When Ru(EtCp)(dmpd) adsorbed on Ru(10-15) precovered with 11.8 H per nm² (1.69 nm² cell, dmpd: 2,4-dimethylpentadienyl) is calculated with rev-vdW-DF2, the shortest adsorbate-surface Ru-Ru bond length is 2.73 angstrom, the closest C(ads)–Ru(surf) contact is 2.15 angstrom, the d<sub>max</sub>(C-C) within the adsorbate is 1.53 angstrom and the longest intra-adsorbate Ru-C bond length is 2.31 angstrom.